Fm-3m CoSi2(110) on Pm-3m RuAl(110) by r2SCAN+rVV10 => work of separation 4.45 J/m², shortest distance across 2.41 Å, contact potential 0.252 eV
In₀.₁₈₇₅Al₀.₃₁₂₅Ga₀.₅As/In₀.₇₅Ga₀.₂₅As₀.₁₈₇₅P₀.₈₁₂₅ heterostructure grown on InP(001) by HSE06 + spin-orbit coupling => electron barrier from the first layer into the second -0.179 eV, hole barrier from the first layer into the second 0.227 eV, computed first layer's gap 1.14 eV, computed second layer's gap 1.19 eV
Immm CsS(101) on Pna21 CdP2(110), fit 3 by r2SCAN+rVV10 => work of separation 0.532 J/m², shortest distance across 2.61 Å, interface dipole -2.82 eV
zinc beryllium selenide (ZnBe₂Se₃) in Cc by DFT (r2SCAN) => volume 18.9 Å³ per atom